DFT results

(110)-oriented Pt2 Sc1 Y1 surface in Fm-3m, #225, film 7.1 angstroms in thickness by HSE06 → E_vac − E_F 3.49 eV
C2 Ta2 Ti1 in C2/c, #15 by PET-OMAD-S (machine-learned potential) → minimum optical phonon frequency ω_min at the Γ point (imaginary modes negative) 108.7 cm-1
Cr1 K1 Na2 O4 in I-42m, #121 by r²SCAN → formation energy per atom -2.01 eV per atom
Ag1 Ga1 S1 Se1 in I212121, #24 by r²SCAN → unit cell dimension a 5.766 Å, b 5.986 Å, unit cell dimension c 10.70 Å
Li2NiO2 in P-3m1, (0001) surface, 14.8 Å film by LDA+U+SOC → largest on-site spin moment 1.678 μ_B, maximum absolute local orbital moment 0.216 μ_B
Sr3RhN3 in P63/m by HSE12s → density of states within about 0.4 eV of the Fermi energy 0.130 states/eV per atom
(100)-oriented In1 S2 Se2 Ta2 surface in Imm2, #44, film 8.5 angstroms in thickness by TM → density of states within about 0.2 eV of the Fermi energy 0.348 states/eV per atom
Ni2ZrGe2 in I4/mmm, (100) surface, 7.6 Å film by BEEF-vdW (remark: doubtful: it includes the strain energy of another functional's geometry) → E_surf 1.83 J/m2
ordered Hf0.2Zr0.8Se2 in C2/m, #12, free-standing 2D crystal, layer count 2 by rVV10 → VBM depth below vacuum 5.71 eV
Ba1 P1 Pd2 in I41/amd, #141 by GGA-PBEsol → density of states within about 0.4 eV of the Fermi energy 0.402 states/eV per atom
C1 Co1 Gd1 in P42/mmc, #131 by GGA-PBEsol → unit cell dimension a 3.585 Å, unit cell dimension c 6.972 Å
F3 Fr1 Pb1 in R3c, #161 by SCAN0 → calculated maximum gap around the Fermi energy 5.359 eV, calculated E_LUMO − E_HOMO 5.359 eV
(10-10)-oriented K4 Sb2 Zn1 surface in R-3m, #166, film 5.1 angstroms in thickness by r²SCAN → E_surf 0.28 J/m2
Re7 Si6 U4 in Im-3m, #229, neutral point defect V_U, 34-atom supercell, referenced to the pure elements by GGA-PBEsol → E_form 3.91 eV
La1 N2 Rh2 Sr1 in P-4m2, #115, point defect P_N, sublattice concentration 1/8 by GGA-PBEsol → density of states within about 0.4 eV of the Fermi energy 0.418 states/eV per atom
(10-10)-oriented Ag5 Al1 surface in P-62m, #189, film 4.3 angstroms in thickness by GGA-PBEsol (remark: doubtful) → E_vac − E_F 4.30 eV